DFT results

When an In atom (bonded to 5 O; 3.24 Å from the defect) at interstitial H (charge +1; as a hydroxyl; nearest metals Ga at 2.5 Å, In at 2.7 Å, Zn at 3.0 Å, In at 3.2 Å and Ga at 3.6 Å) in amorphous phase of InGaZnO4 (270 K/ps quench) is calculated with LAK on r²SCAN geometries (remark: such values missed their lab check, which had only other elements; a learned potential made the glass), the quadrupole coupling constant C_Q of ¹¹⁵In is 301 MHz.